DFT results

DFT-r2SCAN predicts that K4LiAg3Ti2S8 [No. 1] has a Li–neighbour distance averaged over the 3 closest atoms of 2.454 Å. DFT-r2SCAN predicts that K4Li3AgTi2S8 [No. 1] has a Li–neighbour distance averaged over the 3 closest atoms of 2.483 Å.